{"compound": "WMo2Te2Se2S2", "space_group": "P3m1, #156", "method": "r2SCAN+rVV10", "Fermi-level DOS including spin-orbit effects [per eV per atom]": 0.04}
{"compound": "Mg4Rh2Bi5", "space_group": "P2/m, #10", "method": "r2SCAN", "Fermi-level DOS including spin-orbit effects [per eV per atom]": 0.37}
{"compound": "La3PtGa3", "space_group": "C2/m", "method": "r2SCAN", "Fermi-level DOS including spin-orbit effects [per eV per atom]": 0.72}
{"compound": "SnIrS3", "space_group": "P21/m, #11", "method": "r2SCAN+rVV10", "Fermi-level DOS including spin-orbit effects [per eV per atom]": 0.29}
{"compound": "TiGaSb", "space_group": "P4/nmm, #129", "method": "r2SCAN", "Fermi-level DOS including spin-orbit effects [per eV per atom]": 0.70}
{"compound": "GeSb4Te6S", "space_group": "P-3m1", "method": "r2SCAN+rVV10", "Fermi-level DOS including spin-orbit effects [per eV per atom]": 0.002}
{"compound": "TaPt6Sn", "space_group": "P4/mmm, #123", "method": "r2SCAN", "Fermi-level DOS including spin-orbit effects [per eV per atom]": 0.52}
{"compound": "K2PuOs3O12", "space_group": "C2, #5", "method": "r2SCAN", "Fermi-level DOS including spin-orbit effects [per eV per atom]": 0.38}